DFT results

- TiCu2Al in P4/mmm: WC (remark: doubtful: it includes the strain energy of another functional's geometry) ΔHf -0.20 eV atom⁻¹
- rhombohedral CsSbTe2 in R3m: RPA@r2SCAN ΔHf -0.58 eV atom⁻¹